First-principles data

formula	symmetry	system	method	result	measured
ordered Al0.25In0.5Ga0.25Se	I222, #23	-	r²SCAN	average volume per atom 26.2 Å3/atom	-
WC-type niobium nitride(11-20) slab	-	4.4 Å thick film	GGA-PBEsol	E_vac − EF 3.93 eV	NbN (phase not stated): work function = 3.92 eV
Li6CuAl	P-6m2	-	r²SCAN	length of lattice vector c 4.676 Å	-
alpha-MoO3	Pnma	sheet, 2 layers	vdW-DF-cx	electron affinity χ 6.71 eV	MoO3 (Pnma): electron affinity = 6.4 eV
WC-type molybdenum mononitride(11-20) slab	P-6m2, #187	7.1 Å thick film	LDA	DOS near EF (about ±0.2 eV) 0.656 states/eV per atom	-
titanium vanadium oxide (Ti3VO8)	P1, #1	neutral vanadium self-interstitial, periodic cell with 36 atoms	GGA-PBEsol	largest host-atom relaxation distance 0.388 Å	-
chalcopyrite silver gallium sulfide(110) slab	-	4.0 Å thick film	HSE06@PBE	electron affinity χ 3.46 eV	-
Ge	Ia-3	(110) surface, 4.9 Å film, hydrogen-capped	GGA-PBEsol	calculated minimum direct band gap 1.492 eV	-
yttrium cobalt carbide (YCoC2)	Amm2, #38	(010) slab, 9.0 Å thick film	GGA-PBE	average nearest-neighbor distance ⟨dNN⟩ 1.798 Å; extent of the slab's atomic coordinates along the surface normal 7.914 Å; shortest interatomic distance 1.336 Å	-
ZrGeSb	P4/nmm	-	GGA-PBE	DOS near EF (about ±0.2 eV) 0.344 states/eV per atom	-
ordered Ga1.5In0.5O3	P1, #1	-	r2SCAN+D3(BJ)	calculated energy band gap 2.30 eV	Ga1.5In0.5O3 (alloy): band gap = 4.55 eV (film)
spinel CdIn2O4	Fd-3m	-	MACE-MPA-0 (machine-learned potential)	G_VRH 43.63 GPa; isotropic Young's modulus in the Voigt–Reuss–Hill (VRH) scheme 117.3 GPa; single-crystal elastic constant C11 162.1 GPa; single-crystal elastic constant C12 107.0 GPa; single-crystal elastic constant C44 59.42 GPa; ν_VRH 0.344	-
TaMn2Al	Fm-3m	(110) surface, 8.4 Å film	MACE-MPA-0 (machine-learned potential)	specific surface energy 2.36 J m⁻²	-
CuAlTe2	I-42d	(110) surface, 10.8 Å film	PBEsol+D3	VBM depth below vacuum 5.03 eV	-
YSc3In2P5N	C2/m	-	LDA	average volume per atom 18.3 Å3/atom	-
alpha-rhodium(III) oxide(0001) slab	-	4.6 Å thick film	r²SCAN	VBM depth below vacuum 4.97 eV	-